Computed values

an isolated pair of neutral Lu and Pb atoms, lowest electronic state found, the interaction energy over the bare nuclei's repulsion by scalar-relativistic r2SCAN (remark: not checked against measurements) → screening function (1 Å apart) 0.00393, screening function (1.1 Å apart) 0.00277